| formula | system | functional | remark | result |
|---|---|---|---|---|
| F-43m CdTe(100) on C2/c Y2SiO5(10-1) | - | r2SCAN+rVV10 | - | work of separation per unit area 0.62 J/m²; shortest nearest-neighbor distance across the interface 2.31 Å; potential step due to the interface dipole 0.19 eV |
| TiSi2 on Si(111), with segregated F | - | r2SCAN | - | interface energy 0.51 J/m² |
| Pd(111)/KCl(001) (rock salt type) interface | - | r2SCAN+rVV10 with HSE06 band edges | - | electron injection barrier 3.16 eV |
| two-layer NbO2I | - | r2SCAN+rVV10 | this method failed a lab check: normal stiffness | interlayer normal stiffness 40.9 GPa/nm |
| InAlAs (In content 37.5%)/In0.0625Al0.9375As0.5Sb0.5 heterojunction on In0.375Al0.625As(001) | - | HSE06 + SOC | - | conduction band lineup (In0.0625Al0.9375As0.5Sb0.5 measured from In0.375Al0.625As) 0.135 eV; valence band lineup (In0.375Al0.625As measured from In0.0625Al0.9375As0.5Sb0.5) -0.411 eV; theoretical band gap of In0.375Al0.625As 1.727 eV; theoretical band gap of In0.0625Al0.9375As0.5Sb0.5 1.451 eV |
| CdSe(110) (F-43m) on CaF2(110) (Fm-3m) | - | r2SCAN+rVV10 with HSE06 band edges | - | valence band lineup (CdSe measured from CaF2) 3.63 eV; conduction band lineup (CdSe measured from CaF2) -4.47 eV |
| Fe3Si(111) (Fm-3m) on a SrMg2Sb2(0001) (P-3m1) substrate | - | r2SCAN+rVV10 | - | shortest nearest-neighbor distance across the interface 2.59 Å; potential step due to the interface dipole 0.44 eV |
| PdGa5 on AlGaN2(10-10) | - | r2SCAN | - | interface energy 1.09 J/m² |
| Ho(0001) (P63/mmc) on a TiGe2(111) (Fddd) substrate | - | r2SCAN+rVV10 | - | work of separation per unit area 3.03 J/m²; shortest nearest-neighbor distance across the interface 2.81 Å; work function difference (Ho minus TiGe2) -1.07 eV |
| ZrCr2 on Si(110) | - | r2SCAN with HSE06 band edges | this method failed its lab check | electron injection barrier 0.41 eV; hole injection barrier 0.71 eV |
| crystalline TcW electrode on a-ZrO2, with 4.5 interfacial O atoms per nm² | - | r2SCAN with HSE06 band edges | a learned potential made the glass; doubtful | hole injection barrier 3.425 eV |
| Ni2Si on Si(001), with segregated Bi | - | r2SCAN with HSE06 band edges | this method failed its lab check | electron injection barrier 0.48 eV; hole injection barrier 0.64 eV |
| α-FeSi2 on GaP(001) | - | r2SCAN | - | interface energy 1.36 J/m² |
| CrB on SiGe(001) | - | r2SCAN | - | interface energy 1.84 J/m² |
| ZrW2(111) (Fd-3m) on a MoS2(0001) (R3m) substrate | - | r2SCAN+rVV10 | this method failed a lab check: work of separation | work of separation per unit area 2.59 J/m² |
| P63/mmc Tm(0001) on P63/mmc K3Bi(0001) | - | r2SCAN+rVV10 | - | shortest nearest-neighbor distance across the interface 3.35 Å; potential step due to the interface dipole 1.90 eV |
| AlGaAs2(001) (P-4m2) [zincblende (100)] on AlAs(100) (F-43m), fit 2 | - | r2SCAN+rVV10 with HSE06 band edges | not checked against measurements | valence band lineup (AlGaAs2 measured from AlAs) 0.31 eV; conduction band lineup (AlGaAs2 measured from AlAs) 0.08 eV |
| Ta3N5(001) (Cmcm) on a RbErS2(0001) (R-3m) substrate | - | r2SCAN+rVV10 | - | work of separation per unit area 0.25 J/m²; shortest nearest-neighbor distance across the interface 2.94 Å; potential step due to the interface dipole 1.34 eV |
| CuI(110) (F-43m) on a SrN6(011) (Fddd) substrate | - | r2SCAN+rVV10 | - | work of separation per unit area 0.43 J/m²; shortest nearest-neighbor distance across the interface 1.98 Å; potential step due to the interface dipole 0.49 eV |
| largely disordered AlIr on amorphous Al2O3 with 2 O/nm² between them | - | r2SCAN with HSE06 band edges | a learned potential made the glass; doubtful | hole injection barrier 3.818 eV |
| Sb substituting for Ge at the interface between GaAs and the Ge(001) substrate | 1.55×10¹⁴ per cm² | r2SCAN | - | energy on the substitutional site in the interior of Ge relative to the main interface site 0.09 eV; substitutional impurity energy in the seventh atomic plane of germanium, referenced to the principal interface site 0.09 eV; energy for Ge-site substitution in the third atomic layer of Ge with respect to the main interfacial site 0.04 eV; relative energy (Ge site in the 2nd Ge atomic layer vs. main interface site) 0.00 eV; energy with respect to the main interfacial site when replacing Ge in the first atomic layer of germanium 0.21 eV |
| CuAlTe2(110) (I-42d) on a CdSe(110) (F-43m) substrate | - | r2SCAN+rVV10 | - | work of separation per unit interface area 1.00 J/m²; distance between the closest film and substrate atoms 2.40 Å; interface dipole barrier 0.07 eV |
| CuAl2(110) (I4/mcm) on a Ba2SnO4(001) (I4/mmm) substrate | - | r2SCAN+rVV10 | this method failed a lab check: work of separation | work of separation per unit area 1.24 J/m² |
| NiS(02-21) (R3m) on a PtTe2(0001) (P-3m1) substrate | - | r2SCAN+rVV10 | - | work of separation per unit area 0.75 J/m²; shortest nearest-neighbor distance across the interface 2.43 Å; work function difference (NiS minus PtTe2) 0.84 eV |
| I41/amd Mo2N(001) on Pnma NiSi(111) | - | r2SCAN+rVV10 | - | work of separation per unit area 3.38 J/m²; shortest nearest-neighbor distance across the interface 1.85 Å; work function difference (Mo2N minus NiSi) -0.93 eV |
| Mo(100) (Im-3m) on a Nb3Ge(100) (Pm-3n) substrate | - | r2SCAN+rVV10 | - | work of separation per unit area 4.98 J/m²; shortest nearest-neighbor distance across the interface 2.71 Å; work function difference (Mo minus Nb3Ge) 0.21 eV |
| CuS on 6H-SiC(0001) | - | r2SCAN with HSE06 band edges | this method failed its lab check | electron injection barrier 0.92 eV; hole injection barrier 1.98 eV |
| Hf5Ga3 on GaAs(110) | - | r2SCAN | - | interface energy 0.00 J/m² |
| CoSi on GaP(110) | - | r2SCAN | - | interface energy 1.88 J/m² |
| MgAl2O4(110) (Fd-3m) with a HfIr3(110) (Pm-3m) overlayer | - | r2SCAN+rVV10 with HSE06 band edges | this method failed a lab check: a barrier's change between two metals on one substrate | electron injection barrier 3.43 eV; hole injection barrier 3.84 eV |
| amorphous Hf0.8Al0.2O1.16N0.5 on 4H-SiC | - | r2SCAN with hybrid band edges | a learned potential made the glass | ΔEv (barrier for holes) 1.125 eV |
| Ba2ZrO4(001) (I4/mmm) on YSF(10-10) (P63/mmc) | - | r2SCAN+rVV10 with HSE06 band edges | - | valence band lineup (Ba2ZrO4 measured from YSF) 0.47 eV; conduction band lineup (Ba2ZrO4 measured from YSF) 1.55 eV |